The ligand transfer F* + HCl → Cl* + HF, which hands Cl to a top Al atom (originally bonded to 2 O and 2 F) on a-Al$_2$O$_3$ with an areal fluorine density of 7.2×10¹⁴ cm⁻² (A = 1.11 nm² per surface cell) was studied in r2SCAN+rVV10 (remark: one patch of a glass that a learned potential made; the surface is metastable, as it has a lower form), where its Cl-Al separation at the saddle point (bond formed in the reaction) equals 2.42 angstrom, its H-F separation at the saddle point (bond formed in the reaction) equals 1.18 angstrom, its hydrogen-chlorine distance in the transition-state geometry, for the bond that breaks equals 1.53 angstrom, its fluorine-aluminum distance in the transition-state geometry, for the bond that breaks equals 1.80 angstrom and its ω$_{imag}$ at the TS, lower bound on its absolute value equals 321 cm^-1.
The ligand transfer F* + SiCl2(CH3)2 → Cl* + SiFCl(CH3)2, which hands Cl to the added Al atom (originally bonded to 5 F) on AlF$_3$/α-AlF$_3$(01-12) with one AlF$_3$ unit added (A = 1.92 nm² per surface cell) was studied in r2SCAN+rVV10, where its Cl-Al separation at the saddle point (bond formed in the reaction) equals 2.23 angstrom, its Si-F separation at the saddle point (bond formed in the reaction) equals 1.85 angstrom, its silicon-chlorine distance in the transition-state geometry, for the bond that breaks equals 2.53 angstrom, its fluorine-aluminum distance in the transition-state geometry, for the bond that breaks equals 1.84 angstrom and its ω$_{imag}$ at the TS, lower bound on its absolute value equals 87 cm^-1.
Within r2SCAN+rVV10, the ligand transfer F* + SiCl2(CH3)2 → Cl* + SiFCl(CH3)2, which hands Cl to a top Al atom (originally bonded to 4 F and 2 O) on amorphous AlOF (1.39 nm² cell) (remark: one site of one small amorphous model; the starting site has a lower form) is found to have a Cl-Al separation at the saddle point (bond formed in the reaction) of 2.78 angstrom, a Si-F separation at the saddle point (bond formed in the reaction) of 1.94 angstrom, a silicon-chlorine distance in the transition-state geometry, for the bond that breaks of 2.44 angstrom, a F–Al distance at the saddle point, shorter of two bonds broken by the reaction of 1.89 angstrom, a F-Al interatomic distance at the saddle point, longer of two bonds the reaction breaks of 3.58 angstrom and an ω$_{imag}$ at the TS, lower bound on its absolute value of 103 cm^-1.